| Compound | Symmetry | Case | Theory | Remark | Result |
|---|---|---|---|---|---|
| rhombohedral Ba2ZnO3 | R-3, rhombohedral | spin-restricted | r2SCAN+U | - | theoretical least direct gap 3.02 eV |
| AcBiFe2O6 | R3 | - | r2SCAN+rVV10 | - | formation energy -2.2 eV per atom |
| NaLiSiF6 | P321 | - | r²SCAN | - | volume 11 Å³ per atom |
| palladium cobaltate delafossite | - | - | GGA-PBE | - | shear modulus 86 GPa; Young's modulus 225 GPa |
| cubic MgNi3O4 | Pm-3m, cubic | - | r2SCAN+U | - | magnetic moment 0.0 μB per atom |
| Cu2ZnTcO6 | P1 | - | r²SCAN | the magnetic order is undecided | magnetic moment 0.0 μB per atom |
| hexagonal Rb2ThSi3O9 | P63/m, hexagonal | - | r²SCAN | - | density 4.25 g/cm³; energy above competing phases -31 meV/atom; cohesive energy 6.25 eV/atom |
| triclinic Rb3Co2O5 | P1, triclinic | - | r2SCAN+U | - | volume 22 Å³ per atom |
| monoclinic Ti2N2BrF | P21/m, monoclinic | - | r2SCAN+rVV10 | - | volume 16 Å³ per atom |
| triclinic (SeOCl2)2(Cl2) | P-1, triclinic | - | r2SCAN+D4 | - | static dielectric constant 5 |
| CsSrBr3 | Pnma | - | r2SCAN+rVV10 | - | magnetic moment 0.0 μB per atom |
| tetragonal Pb3MnS4 | P4/nmm, tetragonal | transition: Néel | r2SCAN fit to orders | - | Curie-Weiss temperature by the fit to orders -2175 K; magnon bandwidth by the fit to orders 132 meV; magnon speed by the fit to orders 39.5 km/s |